Relaxed structures from a DFT study of SiH2(NEt2)2 adsorbed on bare Pt(111)

They can include metastable forms and reference structures, such as a clean host or a free molecule. Learned potentials proposed many of the starting structures, and made any amorphous part.

A slab (C8H22N2Pt100Si), relaxed in r2SCAN+rVV10 with the first 50 atoms held:
133
Lattice="13.878 0 0 -6.939 12.0187 0 0 0 31" pbc="T T F"
Pt 0 1.603 5
Pt 2.776 1.603 5
Pt 5.551 1.603 5
Pt 8.327 1.603 5
Pt 11.102 1.603 5
Pt -1.388 4.006 5
Pt 1.388 4.006 5
Pt 4.163 4.006 5
Pt 6.939 4.006 5
Pt 9.715 4.006 5
Pt -2.776 6.41 5
Pt 0 6.41 5
Pt 2.776 6.41 5
Pt 5.551 6.41 5
Pt 8.327 6.41 5
Pt -4.163 8.814 5
Pt -1.388 8.814 5
Pt 1.388 8.814 5
Pt 4.163 8.814 5
Pt 6.939 8.814 5
Pt -5.551 11.217 5
Pt -2.776 11.217 5
Pt 0 11.217 5
Pt 2.776 11.217 5
Pt 5.551 11.217 5
Pt 1.388 0.801 7.266
Pt 4.163 0.801 7.266
Pt 6.939 0.801 7.266
Pt 9.715 0.801 7.266
Pt 12.49 0.801 7.266
Pt 0 3.205 7.266
Pt 2.776 3.205 7.266
Pt 5.551 3.205 7.266
Pt 8.327 3.205 7.266
Pt 11.102 3.205 7.266
Pt -1.388 5.609 7.266
Pt 1.388 5.609 7.266
Pt 4.163 5.609 7.266
Pt 6.939 5.609 7.266
Pt 9.715 5.609 7.266
Pt -2.776 8.012 7.266
Pt 0 8.012 7.266
Pt 2.776 8.012 7.266
Pt 5.551 8.012 7.266
Pt 8.327 8.012 7.266
Pt -4.163 10.416 7.266
Pt -1.388 10.416 7.266
Pt 1.388 10.416 7.266
Pt 4.163 10.416 7.266
Pt 6.939 10.416 7.266
Pt 11.104 0.005 9.511
Pt 1.392 2.393 9.503
Pt 4.17 2.396 9.504
Pt 6.946 2.394 9.498
Pt 9.717 2.408 9.511
Pt 12.487 2.398 9.518
Pt -2.772 4.814 9.541
Pt -0.007 4.789 9.517
Pt 2.776 4.803 9.506
Pt 5.56 4.8 9.505
Pt -1.397 7.193 9.521
Pt 1.385 7.202 9.503
Pt 4.169 7.208 9.499
Pt -5.536 9.602 9.538
Pt -2.785 9.601 9.535
Pt -0.003 9.6 9.5
Pt 2.775 9.616 9.502
Pt 5.554 9.607 9.491
Pt -6.926 12 9.513
Pt -4.161 12.003 9.53
Pt -1.396 11.998 9.515
Pt 1.386 12.01 9.503
Pt 8.343 4.828 9.563
Pt -4.157 7.214 9.568
Pt 6.97 7.19 9.553
Pt 11.106 1.527 11.83
Pt 0.024 1.584 11.784
Pt 2.787 1.614 11.787
Pt 5.552 1.592 11.788
Pt 8.305 1.559 11.786
Pt -1.329 3.988 11.843
Pt 1.404 3.992 11.794
Pt 4.161 3.992 11.792
Pt 6.919 3.956 11.787
Pt 9.69 3.958 11.812
Pt 0.04 6.388 11.794
Pt 2.777 6.395 11.791
Pt 5.504 6.39 11.78
Pt -1.332 8.799 11.773
Pt 1.405 8.796 11.793
Pt 4.142 8.804 11.791
Pt 6.878 8.825 11.769
Pt -2.724 11.238 11.839
Pt 0.011 11.194 11.793
Pt 2.767 11.197 11.792
Pt 5.538 11.203 11.793
Pt -2.72 6.353 11.888
Pt -4.188 8.819 11.913
Pt -5.599 11.24 11.851
Pt 8.261 6.371 11.952
H 11.123 3.162 12.684
H -4.182 10.496 12.731
Si -3.68 7.404 13.65
H 5.853 6.401 14.055
N 8.62 6.589 14.11
H 7.495 8.349 14.225
H 9.609 4.751 14.263
H -1.148 6.747 14.467
H 7.891 4.674 14.591
H -2.354 10.561 14.621
C 8.792 5.263 14.783
C 7.607 7.429 14.811
H -0.752 8.414 14.825
C 6.259 6.771 15.011
N -2.795 7.886 15.024
C -1.369 7.567 15.156
H 5.555 7.511 15.394
H -4.306 9.24 15.508
H 6.291 5.932 15.707
C -2.45 10.283 15.675
H 8.024 7.706 15.786
C -3.283 9.017 15.826
H -1.446 10.165 16.085
H -2.932 11.107 16.203
C 9.092 5.346 16.272
H 9.948 5.994 16.464
H 9.333 4.343 16.628
H 0.076 6.902 16.597
C -0.984 7.162 16.57
H 8.243 5.707 16.852
H -1.556 6.292 16.898
H -3.34 8.725 16.883
H -1.146 7.969 17.287

A slab (C8H22N2Pt100Si), relaxed in rev-vdW-DF2 with the first 50 atoms held:
133
Lattice="13.9793 0 0 -6.9897 12.1064 0 0 0 31.2263" pbc="T T F"
Pt 0 1.615 5.037
Pt 2.796 1.615 5.037
Pt 5.591 1.615 5.037
Pt 8.388 1.615 5.037
Pt 11.183 1.615 5.037
Pt -1.398 4.035 5.037
Pt 1.398 4.035 5.037
Pt 4.193 4.035 5.037
Pt 6.99 4.035 5.037
Pt 9.786 4.035 5.037
Pt -2.796 6.457 5.037
Pt 0 6.457 5.037
Pt 2.796 6.457 5.037
Pt 5.591 6.457 5.037
Pt 8.388 6.457 5.037
Pt -4.193 8.878 5.037
Pt -1.398 8.878 5.037
Pt 1.398 8.878 5.037
Pt 4.193 8.878 5.037
Pt 6.99 8.878 5.037
Pt -5.592 11.299 5.037
Pt -2.796 11.299 5.037
Pt 0 11.299 5.037
Pt 2.796 11.299 5.037
Pt 5.591 11.299 5.037
Pt 1.398 0.807 7.319
Pt 4.193 0.807 7.319
Pt 6.99 0.807 7.319
Pt 9.786 0.807 7.319
Pt 12.581 0.807 7.319
Pt 0 3.228 7.319
Pt 2.796 3.228 7.319
Pt 5.591 3.228 7.319
Pt 8.388 3.228 7.319
Pt 11.183 3.228 7.319
Pt -1.398 5.65 7.319
Pt 1.398 5.65 7.319
Pt 4.193 5.65 7.319
Pt 6.99 5.65 7.319
Pt 9.786 5.65 7.319
Pt -2.796 8.07 7.319
Pt 0 8.07 7.319
Pt 2.796 8.07 7.319
Pt 5.591 8.07 7.319
Pt 8.388 8.07 7.319
Pt -4.193 10.492 7.319
Pt -1.398 10.492 7.319
Pt 1.398 10.492 7.319
Pt 4.193 10.492 7.319
Pt 6.99 10.492 7.319
Pt 8.396 0.002 9.589
Pt -1.389 2.417 9.575
Pt 1.404 2.419 9.579
Pt 4.197 2.42 9.576
Pt 6.999 2.415 9.582
Pt 9.787 2.413 9.582
Pt -2.786 4.837 9.575
Pt 0.009 4.841 9.579
Pt 2.801 4.841 9.581
Pt 5.594 4.839 9.576
Pt 8.394 4.844 9.585
Pt -1.389 7.262 9.575
Pt 1.406 7.262 9.58
Pt 4.198 7.262 9.577
Pt 7 7.257 9.588
Pt 9.786 7.258 9.588
Pt -5.586 9.682 9.579
Pt -2.787 9.681 9.578
Pt 0.009 9.682 9.577
Pt 2.801 9.681 9.579
Pt 5.597 9.68 9.578
Pt -6.983 12.102 9.581
Pt -4.187 12.103 9.581
Pt -1.392 12.102 9.579
Pt 4.202 12.1 9.579
Pt 0.016 1.608 11.875
Pt 2.803 1.609 11.875
Pt 5.588 1.609 11.864
Pt 8.401 1.614 11.907
Pt 11.209 1.605 11.862
Pt -1.38 4.029 11.873
Pt 1.409 4.03 11.876
Pt 4.2 4.03 11.878
Pt 6.987 4.033 11.862
Pt 9.809 4.029 11.865
Pt 8.405 6.447 11.911
Pt -2.769 6.455 11.862
Pt 0.017 6.452 11.875
Pt 2.804 6.452 11.876
Pt 5.589 6.451 11.869
Pt -4.178 8.884 11.87
Pt -1.386 8.874 11.875
Pt 1.409 8.874 11.877
Pt 4.205 8.871 11.877
Pt 6.997 8.88 11.87
Pt -5.581 11.296 11.877
Pt -2.787 11.295 11.876
Pt 0.005 11.288 11.868
Pt 2.813 11.285 11.873
Pt 5.605 11.293 11.877
H 8.408 1.734 13.9
H 8.461 6.301 13.895
H -3.133 6.711 14.496
H 10.679 1.069 14.586
H 7.322 8.39 14.594
H 0.101 11.85 14.561
H 6.91 2.155 14.769
H 11.172 2.757 14.841
H -2.782 5.001 14.828
H 6.971 6.003 14.828
C 7.893 1.697 14.957
C 7.993 6.384 14.973
H 8.969 8.331 15.242
C 7.744 0.222 15.309
C -2.896 5.989 15.298
C 7.974 7.869 15.314
H 1.712 11.791 15.294
C 10.967 1.806 15.354
H -1.926 6.284 15.727
H 11.903 1.451 15.813
N 8.613 2.496 15.899
N 8.685 5.538 15.895
H 6.57 4.069 16.112
H 7.284 0.109 16.303
H 7.578 8.027 16.33
C 9.883 1.969 16.416
C 10.004 5.971 16.376
Si 8.013 4.033 16.468
H 9.916 6.971 16.835
H 9.702 1.001 16.916
H 10.235 2.658 17.201
H 10.302 5.286 17.187
H 8.328 4.025 17.927

A slab (C8H22N2Pt100Si), relaxed in vdW-DF2 with the first 50 atoms held:
133
Lattice="14.5539 0 0 -7.2769 12.604 0 0 0 32.5097" pbc="T T F"
Pt 0 1.681 5.243
Pt 2.911 1.681 5.243
Pt 5.821 1.681 5.243
Pt 8.732 1.681 5.243
Pt 11.643 1.681 5.243
Pt -1.456 4.201 5.243
Pt 1.456 4.201 5.243
Pt 4.366 4.201 5.243
Pt 7.277 4.201 5.243
Pt 10.188 4.201 5.243
Pt -2.911 6.722 5.243
Pt 0 6.722 5.243
Pt 2.911 6.722 5.243
Pt 5.821 6.722 5.243
Pt 8.732 6.722 5.243
Pt -4.366 9.243 5.243
Pt -1.456 9.243 5.243
Pt 1.456 9.243 5.243
Pt 4.366 9.243 5.243
Pt 7.277 9.243 5.243
Pt -5.821 11.763 5.243
Pt -2.911 11.763 5.243
Pt 0 11.763 5.243
Pt 2.911 11.763 5.243
Pt 5.821 11.763 5.243
Pt 1.456 0.84 7.62
Pt 4.366 0.84 7.62
Pt 7.277 0.84 7.62
Pt 10.188 0.84 7.62
Pt 13.098 0.84 7.62
Pt 0 3.361 7.62
Pt 2.911 3.361 7.62
Pt 5.821 3.361 7.62
Pt 8.732 3.361 7.62
Pt 11.643 3.361 7.62
Pt -1.456 5.882 7.62
Pt 1.456 5.882 7.62
Pt 4.366 5.882 7.62
Pt 7.277 5.882 7.62
Pt 10.188 5.882 7.62
Pt -2.911 8.402 7.62
Pt 0 8.402 7.62
Pt 2.911 8.402 7.62
Pt 5.821 8.402 7.62
Pt 8.732 8.402 7.62
Pt -4.366 10.923 7.62
Pt -1.456 10.923 7.62
Pt 1.456 10.923 7.62
Pt 4.366 10.923 7.62
Pt 7.277 10.923 7.62
Pt 0 0 9.971
Pt 2.911 0.001 9.971
Pt 5.822 0 9.971
Pt 8.733 0.003 9.975
Pt -1.451 2.522 9.965
Pt 1.456 2.522 9.97
Pt 4.363 2.523 9.968
Pt 7.276 2.52 9.966
Pt 10.188 2.519 9.964
Pt -2.905 5.043 9.963
Pt 0.004 5.046 9.97
Pt 2.909 5.045 9.971
Pt 5.815 5.043 9.964
Pt 8.731 5.046 9.966
Pt -1.451 7.568 9.966
Pt 1.456 7.567 9.971
Pt 4.362 7.566 9.967
Pt 7.276 7.563 9.972
Pt 10.185 7.564 9.973
Pt -5.822 10.086 9.969
Pt -2.909 10.086 9.969
Pt 0.002 10.087 9.971
Pt 2.909 10.085 9.971
Pt 5.82 10.083 9.969
Pt 4.366 12.601 9.969
Pt 10.2 4.207 12.347
Pt 0.006 1.681 12.369
Pt 2.91 1.683 12.369
Pt 5.815 1.683 12.362
Pt 8.736 1.692 12.367
Pt 11.655 1.678 12.351
Pt -1.447 4.203 12.364
Pt 1.457 4.203 12.369
Pt 4.363 4.203 12.37
Pt 7.267 4.207 12.35
Pt -2.895 6.729 12.351
Pt 0.006 6.727 12.368
Pt 2.908 6.726 12.369
Pt 5.81 6.723 12.359
Pt 8.739 6.722 12.374
Pt -1.453 9.249 12.369
Pt 1.456 9.249 12.371
Pt 4.366 9.244 12.37
Pt 7.275 9.249 12.362
Pt -4.362 9.255 12.364
Pt -5.82 11.767 12.37
Pt -2.909 11.769 12.37
Pt -0.001 11.768 12.37
Pt 2.914 11.762 12.37
Pt 5.825 11.765 12.37
H 8.802 2.111 14.803
H 8.735 6.541 14.76
H 11.107 1.618 15.217
H -3.531 7.182 15.22
H 7.262 8.478 15.28
H 7.365 0.176 15.409
H 7.333 2.609 15.629
H 11.537 3.293 15.581
H -3.029 5.54 15.642
H 7.273 6.062 15.613
C 8.285 2.096 15.79
C 8.217 6.596 15.752
C 11.41 2.3 16.017
C -3.213 6.538 16.045
H 8.834 8.688 16.046
C 7.927 8.081 16.053
H 8.935 0.034 16.198
C 8.016 0.624 16.166
H 12.38 1.959 16.39
H -2.27 6.936 16.428
N 9.048 2.853 16.792
N 8.988 5.9 16.786
H 7.438 8.188 17.024
H 7.522 0.557 17.138
C 10.382 2.323 17.167
C 10.291 6.497 17.174
H 7.002 4.337 17.299
Si 8.469 4.366 17.458
H 10.272 1.311 17.573
H 10.127 7.512 17.552
H 10.767 2.942 17.981
H 10.683 5.914 18.011
H 8.964 4.384 18.851

A slab (C8H22N2Pt100Si), relaxed in rev-vdW-DF2 with the first 50 atoms held:
133
Lattice="13.9793 0 0 -6.9897 12.1064 0 0 0 31.2263" pbc="T T F"
Pt 0 1.615 5.037
Pt 2.796 1.615 5.037
Pt 5.591 1.615 5.037
Pt 8.388 1.615 5.037
Pt 11.183 1.615 5.037
Pt -1.398 4.035 5.037
Pt 1.398 4.035 5.037
Pt 4.193 4.035 5.037
Pt 6.99 4.035 5.037
Pt 9.786 4.035 5.037
Pt -2.796 6.457 5.037
Pt 0 6.457 5.037
Pt 2.796 6.457 5.037
Pt 5.591 6.457 5.037
Pt 8.388 6.457 5.037
Pt -4.193 8.878 5.037
Pt -1.398 8.878 5.037
Pt 1.398 8.878 5.037
Pt 4.193 8.878 5.037
Pt 6.99 8.878 5.037
Pt -5.592 11.299 5.037
Pt -2.796 11.299 5.037
Pt 0 11.299 5.037
Pt 2.796 11.299 5.037
Pt 5.591 11.299 5.037
Pt 1.398 0.807 7.319
Pt 4.193 0.807 7.319
Pt 6.99 0.807 7.319
Pt 9.786 0.807 7.319
Pt 12.581 0.807 7.319
Pt 0 3.228 7.319
Pt 2.796 3.228 7.319
Pt 5.591 3.228 7.319
Pt 8.388 3.228 7.319
Pt 11.183 3.228 7.319
Pt -1.398 5.65 7.319
Pt 1.398 5.65 7.319
Pt 4.193 5.65 7.319
Pt 6.99 5.65 7.319
Pt 9.786 5.65 7.319
Pt -2.796 8.07 7.319
Pt 0 8.07 7.319
Pt 2.796 8.07 7.319
Pt 5.591 8.07 7.319
Pt 8.388 8.07 7.319
Pt -4.193 10.492 7.319
Pt -1.398 10.492 7.319
Pt 1.398 10.492 7.319
Pt 4.193 10.492 7.319
Pt 6.99 10.492 7.319
Pt 2.812 0.005 9.581
Pt -1.38 2.417 9.574
Pt 1.421 2.417 9.595
Pt 4.207 2.433 9.608
Pt 6.998 2.441 9.612
Pt 9.8 2.416 9.57
Pt -2.778 4.841 9.568
Pt 0.027 4.832 9.582
Pt 2.821 4.827 9.604
Pt 5.598 4.839 9.648
Pt 8.376 4.822 9.617
Pt 4.221 7.249 9.607
Pt 6.98 7.243 9.618
Pt -4.187 7.252 9.563
Pt -1.384 7.26 9.571
Pt 1.415 7.254 9.564
Pt -2.79 9.681 9.572
Pt 0.01 9.676 9.57
Pt 2.819 9.667 9.579
Pt 5.608 9.669 9.593
Pt 8.391 9.667 9.58
Pt -6.973 12.098 9.573
Pt -1.383 12.104 9.563
Pt 1.409 12.094 9.566
Pt 4.207 12.096 9.574
Pt 8.445 1.563 11.849
Pt 2.763 6.481 11.839
Pt 2.814 1.537 11.923
Pt 5.629 1.535 11.856
Pt 0.008 1.592 11.868
Pt 11.217 1.602 11.873
Pt -1.377 4.024 11.877
Pt 1.36 4.042 11.919
Pt 9.858 4.022 11.866
Pt -2.753 6.452 11.875
Pt 0.003 6.454 11.876
Pt 8.474 6.465 11.853
Pt -4.151 8.87 11.873
Pt -1.375 8.866 11.873
Pt 1.404 8.883 11.875
Pt 4.174 8.917 11.912
Pt 7.065 8.902 11.921
Pt -5.563 11.284 11.867
Pt -2.766 11.267 11.874
Pt 0.026 11.266 11.874
Pt 2.821 11.29 11.874
Pt 5.618 11.309 11.868
Pt 4.223 3.981 12.007
Pt 7.093 3.977 12.019
Pt 5.636 6.453 12.039
H 2.733 3.167 12.817
H 5.628 8.141 12.819
Si 5.25 5.02 13.807
H 3.052 6.648 14.021
H 8.515 1.936 14.14
H 5.97 2.212 14.308
N 6.794 4.144 14.257
H 7.905 5.929 14.255
H 8.832 4.49 14.67
C 6.672 2.807 14.921
C 7.872 4.998 14.85
C 7.973 2.048 15.102
C 3.307 6.494 15.098
N 4.355 5.468 15.208
H 4.603 8.23 15.175
H 7.744 1.035 15.463
H 3.658 2.769 15.543
H 2.38 6.114 15.56
H 2.904 8.56 15.595
C 3.721 7.83 15.698
H 8.655 2.525 15.821
H 6.204 2.945 15.909
H 2.288 3.817 15.951
C 3.281 3.486 16.288
C 7.701 5.344 16.325
C 4.236 4.671 16.439
H 6.792 5.938 16.496
H 8.563 5.951 16.634
H 5.227 4.326 16.759
H 3.966 7.732 16.767
H 7.675 4.454 16.971
H 3.161 2.96 17.246
H 3.885 5.344 17.239

A slab (C8H22N2Pt100Si), relaxed in vdW-DF2 with the first 50 atoms held:
133
Lattice="14.5539 0 0 -7.2769 12.604 0 0 0 32.5097" pbc="T T F"
Pt 0 1.681 5.243
Pt 2.911 1.681 5.243
Pt 5.821 1.681 5.243
Pt 8.732 1.681 5.243
Pt 11.643 1.681 5.243
Pt -1.456 4.201 5.243
Pt 1.456 4.201 5.243
Pt 4.366 4.201 5.243
Pt 7.277 4.201 5.243
Pt 10.188 4.201 5.243
Pt -2.911 6.722 5.243
Pt 0 6.722 5.243
Pt 2.911 6.722 5.243
Pt 5.821 6.722 5.243
Pt 8.732 6.722 5.243
Pt -4.366 9.243 5.243
Pt -1.456 9.243 5.243
Pt 1.456 9.243 5.243
Pt 4.366 9.243 5.243
Pt 7.277 9.243 5.243
Pt -5.821 11.763 5.243
Pt -2.911 11.763 5.243
Pt 0 11.763 5.243
Pt 2.911 11.763 5.243
Pt 5.821 11.763 5.243
Pt 1.456 0.84 7.62
Pt 4.366 0.84 7.62
Pt 7.277 0.84 7.62
Pt 10.188 0.84 7.62
Pt 13.098 0.84 7.62
Pt 0 3.361 7.62
Pt 2.911 3.361 7.62
Pt 5.821 3.361 7.62
Pt 8.732 3.361 7.62
Pt 11.643 3.361 7.62
Pt -1.456 5.882 7.62
Pt 1.456 5.882 7.62
Pt 4.366 5.882 7.62
Pt 7.277 5.882 7.62
Pt 10.188 5.882 7.62
Pt -2.911 8.402 7.62
Pt 0 8.402 7.62
Pt 2.911 8.402 7.62
Pt 5.821 8.402 7.62
Pt 8.732 8.402 7.62
Pt -4.366 10.923 7.62
Pt -1.456 10.923 7.62
Pt 1.456 10.923 7.62
Pt 4.366 10.923 7.62
Pt 7.277 10.923 7.62
Pt 5.835 0.006 9.947
Pt 10.188 7.55 9.946
Pt 1.476 7.553 9.942
Pt 1.466 12.588 9.949
Pt 2.93 0.016 9.971
Pt -1.432 2.521 9.959
Pt 1.49 2.522 9.993
Pt 10.203 2.521 9.954
Pt 4.384 2.552 10.02
Pt 7.282 2.553 10.007
Pt -2.888 5.046 9.953
Pt 0.041 5.03 9.969
Pt 2.95 5.021 10.009
Pt 5.821 5.043 10.048
Pt 8.709 5.02 10.017
Pt 4.407 7.542 10.01
Pt 7.256 7.529 10.032
Pt -1.441 7.561 9.958
Pt -2.912 10.085 9.96
Pt 0.009 10.074 9.957
Pt 2.942 10.059 9.965
Pt 5.842 10.058 9.989
Pt 8.729 10.061 9.97
Pt -7.256 12.596 9.958
Pt 4.382 12.593 9.959
Pt 5.875 1.577 12.345
Pt 8.805 1.614 12.323
Pt 8.853 6.739 12.341
Pt 2.862 6.763 12.296
Pt 2.949 1.589 12.433
Pt 0.015 1.657 12.353
Pt 11.686 1.671 12.358
Pt -1.423 4.19 12.369
Pt 1.413 4.225 12.429
Pt 10.29 4.193 12.353
Pt -2.847 6.724 12.37
Pt 0.002 6.723 12.369
Pt -4.311 9.241 12.37
Pt -1.428 9.234 12.365
Pt 1.462 9.258 12.368
Pt 4.333 9.294 12.416
Pt 7.378 9.265 12.429
Pt -5.783 11.748 12.356
Pt -2.874 11.726 12.371
Pt 0.034 11.72 12.367
Pt 2.946 11.758 12.364
Pt 5.857 11.779 12.352
Pt 7.43 4.127 12.516
Pt 4.454 4.141 12.586
Pt 5.889 6.681 12.621
H 2.844 3.292 13.22
H 5.863 8.49 13.219
Si 5.487 5.22 14.419
H 3.255 6.898 14.644
H 8.757 2.112 14.806
N 7.029 4.353 14.918
H 8.156 6.14 14.918
H 6.215 2.408 14.987
H 9.071 4.714 15.35
C 8.121 5.225 15.513
C 6.912 2.996 15.588
C 3.509 6.745 15.7
C 8.229 2.227 15.758
N 4.558 5.69 15.809
H 4.826 8.474 15.784
H 7.996 1.226 16.13
H 3.815 2.991 16.24
H 2.593 6.382 16.178
H 3.144 8.819 16.215
C 3.95 8.086 16.308
H 8.904 2.703 16.471
H 6.462 3.126 16.576
H 2.474 4.06 16.655
C 3.465 3.725 16.97
C 7.959 5.593 16.998
C 4.446 4.91 17.076
H 7.063 6.193 17.167
H 8.824 6.191 17.295
H 5.429 4.556 17.378
H 4.199 7.981 17.368
H 7.925 4.715 17.647
H 3.366 3.229 17.939
H 4.118 5.599 17.86
